1. NH* on Si-terminated PtSi(011) (axis setting b < a < c), A = 1.58 nm²: RPBE//rev-vdW-DF2 (remark: not checked against measurements; the surface itself rearranges; lies above a mixture of thinner and denser layers in rev-vdW-DF2; may be far too high, as forms that rebuild the surface were set aside) average formation energy per adsorbed species at 2.5 per square nanometre, relative to NH3 and H2 in the gas phase 0.72 eV
2. CH3O adsorbed on Ru/Si-terminated CsCl-type RuSi(110), A = 0.97 nm²: r2SCAN+rVV10//rev-vdW-DF2 (remark: not checked against measurements; the surface itself rearranges) mean formation energy per adsorbate at 9.3 per nm², referenced to CH4(g), H2O(g) and H2(g) 0.80 eV
3. adsorbed layer of Si atoms on Cu(111), A = 0.9 nm²: optB88-vdW//rev-vdW-DF2 (remark: at best metastable in rev-vdW-DF2) average formation energy per adsorbed species at 15.5 per square nanometre, relative to SiH4 and H2 in the gas phase -0.12 eV, average formation energy per adsorbed species at 16.6 per square nanometre, relative to SiH4 and H2 in the gas phase -0.02 eV, average formation energy per adsorbed species at 17.7 per square nanometre, relative to SiH4 and H2 in the gas phase 0.12 eV
4. an adlayer of CH2CHCH2 on Ni/Si-terminated NiSi(111), 1.16 nm² cell: RPBE//rev-vdW-DF2 (remark: not checked against measurements) average formation energy per adsorbed species at 0.9 per square nanometre, relative to CH4 and H2 in the gas phase 2.25 eV, average formation energy per adsorbed species at 1.7 per square nanometre, relative to CH4 and H2 in the gas phase 2.31 eV, average formation energy per adsorbed species at 2.6 per square nanometre, relative to CH4 and H2 in the gas phase 2.36 eV, average formation energy per adsorbed species at 3.5 per square nanometre, relative to CH4 and H2 in the gas phase 2.94 eV, average formation energy per adsorbed species at 5.2 per square nanometre, relative to CH4 and H2 in the gas phase 3.60 eV
5. adlayer of Me-amd on Al-terminated θ-CuAl2(001), 1.83 nm² cell, Me-amd: N,N'-dimethylacetamidinate: rev-vdW-DF2 (remark: not checked against measurements) mean formation energy per adsorbate at 3.8 per nm², referenced to CH4(g), NH3(g) and H2(g) 3.06 eV
6. an adlayer of NH on Co/Si-terminated CoSi2(110), 1.21 nm² cell: RPBE//rev-vdW-DF2 (remark: not checked against measurements; the surface itself rearranges) average formation energy per adsorbed species at 8.2 per square nanometre, relative to NH3 and H2 in the gas phase -0.11 eV, average formation energy per adsorbed species at 9.1 per square nanometre, relative to NH3 and H2 in the gas phase -0.03 eV, average formation energy per adsorbed species at 9.9 per square nanometre, relative to NH3 and H2 in the gas phase 0.03 eV
7. an adlayer of atomic Mo on Si-terminated Mo3Si(110), 1.35 nm² cell: r2SCAN+rVV10//rev-vdW-DF2 (remark: not checked against measurements; lies above a mixture of thinner and denser layers in rev-vdW-DF2) E_f per adsorbate at 3.0 nm⁻² (average, referenced to bulk Mo) 0.86 eV, E_f per adsorbate at 5.9 nm⁻² (average, referenced to bulk Mo) 0.70 eV, E_f per adsorbate at 8.9 nm⁻² (average, referenced to bulk Mo) 0.68 eV, E_f per adsorbate at 10.3 nm⁻² (average, referenced to bulk Mo) 0.66 eV, E_f per adsorbate at 11.8 nm⁻² (average, referenced to bulk Mo) 0.61 eV, E_f per adsorbate at 13.3 nm⁻² (average, referenced to bulk Mo) 0.57 eV
8. an adlayer of Cp on Ir(211), 1.82 nm² cell: optB88-vdW//rev-vdW-DF2 (remark: not checked against measurements; a forced packing, past saturation) average formation energy per adsorbed species at 4.4 per square nanometre, relative to CH4 and H2 in the gas phase 4.73 eV, average formation energy per adsorbed species at 4.9 per square nanometre, relative to CH4 and H2 in the gas phase 5.10 eV
9. Cp/TiN(100) (N/Ti-terminated), A = 1.07 nm²: optB88-vdW//rev-vdW-DF2 (remark: not checked against measurements) average formation energy per adsorbed species at 0.9 per square nanometre, relative to CH4 and H2 in the gas phase 4.64 eV, average formation energy per adsorbed species at 1.9 per square nanometre, relative to CH4 and H2 in the gas phase 4.60 eV, average formation energy per adsorbed species at 2.8 per square nanometre, relative to CH4 and H2 in the gas phase 4.57 eV, average formation energy per adsorbed species at 3.7 per square nanometre, relative to CH4 and H2 in the gas phase 4.96 eV
10. an adlayer of atomic Br on Al-terminated Al3Ta(110), 1.4 nm² cell: rev-vdW-DF2 (remark: not checked against measurements; the surface itself rearranges; may be far too high, as forms that rebuild the surface were set aside) ΔE_f per adsorbate at 7.9 nm^-2 vs. Br2(g), mean -1.91 eV, ΔE_f per adsorbate at 8.6 nm^-2 vs. Br2(g), mean -1.82 eV, ΔE_f per adsorbate at 10.0 nm^-2 vs. Br2(g), mean -1.65 eV
11. an adlayer of atomic P on Co(0001), 0.85 nm² cell: rev-vdW-DF2 (remark: not checked against measurements) average formation energy per adsorbed species at 14.1 per square nanometre, relative to PH3 and H2 in the gas phase -1.14 eV, average formation energy per adsorbed species at 16.5 per square nanometre, relative to PH3 and H2 in the gas phase -0.98 eV, average formation energy per adsorbed species at 18.8 per square nanometre, relative to PH3 and H2 in the gas phase -0.87 eV
12. N,N'-dimethylacetamidinate adsorbates on the Co/Si-terminated CoSi(100) surface, 1.17 nm² cell, Me-amd: N,N'-dimethylacetamidinate: RPBE//rev-vdW-DF2 (remark: not checked against measurements) mean formation energy per adsorbate at 0.9 per nm², referenced to CH4(g), NH3(g) and H2(g) 4.35 eV, mean formation energy per adsorbate at 1.7 per nm², referenced to CH4(g), NH3(g) and H2(g) 4.48 eV, mean formation energy per adsorbate at 2.6 per nm², referenced to CH4(g), NH3(g) and H2(g) 4.61 eV, mean formation energy per adsorbate at 3.4 per nm², referenced to CH4(g), NH3(g) and H2(g) 5.28 eV
13. CH3O adlayer on the Si-terminated ZrSi2(021) surface (c < a < b), A = 0.92 nm²: rev-vdW-DF2 (remark: not checked against measurements; the surface itself rearranges) mean formation energy per adsorbate at 6.6 per nm², referenced to CH4(g), H2O(g) and H2(g) -0.13 eV, mean formation energy per adsorbate at 7.6 per nm², referenced to CH4(g), H2O(g) and H2(g) -0.06 eV, mean formation energy per adsorbate at 8.7 per nm², referenced to CH4(g), H2O(g) and H2(g) 0.01 eV, mean formation energy per adsorbate at 9.8 per nm², referenced to CH4(g), H2O(g) and H2(g) 0.09 eV, mean formation energy per adsorbate at 10.9 per nm², referenced to CH4(g), H2O(g) and H2(g) 0.25 eV
14. adsorbed layer of N atoms on Si-terminated Mo5Si3(110), A = 1.01 nm²: RPBE//rev-vdW-DF2 (remark: not checked against measurements) ΔE_f per adsorbate at 1.0 nm^-2 vs. N2(g), mean -0.55 eV
15. F/Ti5Si3(0001) adlayer system with atomic F on the mixed Si/Ti termination, A = 1.44 nm²: RPBE//rev-vdW-DF2 (remark: not checked against measurements; the surface itself rearranges; its magnetic state may differ from rev-vdW-DF2's) ΔE_f per adsorbate at 14.6 nm^-2 vs. F2(g), mean -3.57 eV
16. an adlayer of NH2 on Mo(110), 1.12 nm² cell: rev-vdW-DF2 average formation energy per adsorbed species at 10.7 per square nanometre, relative to NH3 and H2 in the gas phase -0.90 eV, average formation energy per adsorbed species at 12.5 per square nanometre, relative to NH3 and H2 in the gas phase -0.72 eV, average formation energy per adsorbed species at 14.3 per square nanometre, relative to NH3 and H2 in the gas phase -0.54 eV
17. adlayer of EtCp on Ni-terminated δ-Ni2Si(100) (axes b < a < c), A = 1.05 nm²: RPBE//rev-vdW-DF2 (remark: not checked against measurements) average formation energy per adsorbed species at 1.0 per square nanometre, relative to CH4 and H2 in the gas phase 7.61 eV, average formation energy per adsorbed species at 1.9 per square nanometre, relative to CH4 and H2 in the gas phase 7.82 eV, average formation energy per adsorbed species at 2.9 per square nanometre, relative to CH4 and H2 in the gas phase 8.38 eV, average formation energy per adsorbed species at 3.8 per square nanometre, relative to CH4 and H2 in the gas phase 8.70 eV, average formation energy per adsorbed species at 4.8 per square nanometre, relative to CH4 and H2 in the gas phase 9.19 eV
18. adsorbed layer of H atoms on Pt(111), A = 1.29 nm²: r2SCAN+rVV10//rev-vdW-DF2 ΔE_f per adsorbate at 0.8 nm^-2 vs. H2(g), mean -0.61 eV, ΔE_f per adsorbate at 2.3 nm^-2 vs. H2(g), mean -0.59 eV, ΔE_f per adsorbate at 4.7 nm^-2 vs. H2(g), mean -0.57 eV, ΔE_f per adsorbate at 7.0 nm^-2 vs. H2(g), mean -0.56 eV, ΔE_f per adsorbate at 9.3 nm^-2 vs. H2(g), mean -0.54 eV, ΔE_f per adsorbate at 11.7 nm^-2 vs. H2(g), mean -0.52 eV
19. N(ad) layer on Sc/Si-terminated ScSi(010) (cell edges c < a < b), A = 1.16 nm²: RPBE//rev-vdW-DF2 (remark: not checked against measurements; the surface itself rearranges; the thin slab's top layer has slid) ΔE_f per adsorbate at 13.8 nm^-2 vs. N2(g), mean -0.91 eV
20. adsorbed layer of Si atoms on W(110), A = 1.14 nm²: RPBE//rev-vdW-DF2 (remark: lies above a mixture of thinner and denser layers in rev-vdW-DF2) average formation energy per adsorbed species at 7.9 per square nanometre, relative to SiH4 and H2 in the gas phase -0.90 eV
21. adsorbed layer of C atoms on Rh(211), A = 1.07 nm²: r2SCAN+rVV10//rev-vdW-DF2 (remark: the slab's lower magnetic state isn't used) average formation energy per adsorbed species at 0.9 per square nanometre, relative to CH4 and H2 in the gas phase 0.93 eV, average formation energy per adsorbed species at 3.7 per square nanometre, relative to CH4 and H2 in the gas phase 1.19 eV
22. adlayer of OH on the Si-terminated (10-12) surface of TaSi2, A = 1.53 nm²: rev-vdW-DF2 (remark: not checked against measurements; the surface itself rearranges; may be far too high, as forms that rebuild the surface were set aside) average formation energy per adsorbed species at 13.8 per square nanometre, relative to H2O and H2 in the gas phase -1.03 eV, average formation energy per adsorbed species at 17.7 per square nanometre, relative to H2O and H2 in the gas phase -0.91 eV
23. adlayer of C2H5 on the Al-terminated (100) surface of RuAl, A = 1.07 nm²: optB88-vdW//rev-vdW-DF2 (remark: not checked against measurements; a forced packing, past saturation) average formation energy per adsorbed species at 10.2 per square nanometre, relative to CH4 and H2 in the gas phase 1.84 eV, average formation energy per adsorbed species at 11.2 per square nanometre, relative to CH4 and H2 in the gas phase 2.23 eV
24. an adlayer of NH2 on Mo/Si-terminated tetragonal MoSi2(110), 1.25 nm² cell: optB88-vdW//rev-vdW-DF2 (remark: not checked against measurements; the surface itself rearranges; at best metastable in rev-vdW-DF2) average formation energy per adsorbed species at 15.2 per square nanometre, relative to NH3 and H2 in the gas phase 0.03 eV